compound  system  functional  remark  core-level Ni 2p3/2 binding-energy shift (relative to the substrate's own line) [eV]
clean NiSi(010) (Pnma setting, b the shortest axis)  surface Ni atom (bonded to H and 4 Si, and to Si of the adsorbate; 0.2 Å above the adsorbate-free surface's top heavy atom) beside intact adsorbed SiH2(NMe2)2, areal coverage of 0.89 per square nanometer  RPBE ΔSCF on r2SCAN+rVV10 geometries  its lab check passed, but had no case like this; the thin slab distorts; the surface is metastable, as it has a lower form  -0.04